Calculated properties

compound  system  functional  remark  result
interstitial O near the interface of Al2O3 on Al0.25Ga0.75N(0001)  5.9 Å into the Al0.25Ga0.75N from interface 1, the Ga face, (0001), of Al0.25Ga0.75N against Al2O3, bonded to 1 Al + 3 Ga at charge +2, bonded to 1 Al + 2 Ga at charge -2  HSE06  one site in one model; a metastable level; its depth differs with its charge; this method missed its lab check  (-1/-2) charge transition level above the VBM of Al0.25Ga0.75N 2.48 eV; (-1/-2) charge transition level below the CBM of Al0.25Ga0.75N 1.23 eV; -1/-2 CTL referenced to the VBM of amorphous Al2O3 2.68 eV; CTL (-1/-2) depth below the a-Al2O3 CBM 2.75 eV
an Al vacancy near the interface of Si3N4 on the polar faces of Al0.25Ga0.75N  5.8 Å into the Al0.25Ga0.75N from interface 1, the metal face, (0001), of Al0.25Ga0.75N against Si3N4, at a site bonded to 4 N  HISS  one site in one model; the same calculation in HSE06 missed its lab check  (0/-1) charge transition level above the VBM of Al0.25Ga0.75N 1.78 eV; (-1/-2) charge transition level above the VBM of Al0.25Ga0.75N 2.35 eV; (-2/-3) charge transition level above the VBM of Al0.25Ga0.75N 2.84 eV